AlSc15Mg8O32 (No. 166), compare: mixture
functional: RPBE against the same mixture relaxed again
RPBE formation energy with respect to the mixture of competing phases: 23 meV atom⁻¹

Al13Cr4Si4 (No. 216), compare: mixture
functional: RPBE against the same mixture relaxed again
RPBE formation energy with respect to the mixture of competing phases: -42 meV atom⁻¹

Cu2Ti (No. 63), compare: mixture
functional: RPBE against the same mixture relaxed again
RPBE formation energy with respect to the mixture of competing phases: 1 meV atom⁻¹

CuPdMg3 (No. 63), compare: mixture
functional: RPBE against the same mixture relaxed again
RPBE formation energy with respect to the mixture of competing phases: 32 meV atom⁻¹

Pb2O3 (P21/c), compare: mixture
functional: RPBE against the same mixture relaxed again
RPBE formation energy with respect to the mixture of competing phases: 24 meV atom⁻¹

Mo3Re2C (P4132), compare: mixture
functional: RPBE against the same mixture relaxed again
RPBE formation energy with respect to the mixture of competing phases: 75 meV atom⁻¹

Sn5Se4 (No. 14), compare: mixture
functional: RPBE against the same mixture relaxed again
RPBE formation energy with respect to the mixture of competing phases: 75 meV atom⁻¹

ScGe2 (scandium digermanide) (No. 63), compare: mixture
functional: RPBE against the same mixture relaxed again
RPBE formation energy with respect to the mixture of competing phases: -2 meV atom⁻¹

CuZr4P (No. 124), compare: mixture
functional: RPBE against the same mixture relaxed again
RPBE formation energy with respect to the mixture of competing phases: 64 meV atom⁻¹